{"formula": "N₃Ta₄", "sg": "#139", "case": "migration of the F interstitial, fluorine substitutes for and ejects a lattice nitrogen atom during migration, bottleneck saddle for 3D percolation, 3 Ta and 3 N around F, host N pushed off the lattice sites", "xc": "r2SCAN meta-GGA", "shortest F-Ta distance [Å]": 2.00, "shortest F-N distance [Å]": 2.16, "distance of F from the nearest ideal N site (a vacated one) [Å]": 1.17, "length of F's hop [Å]": 2.38}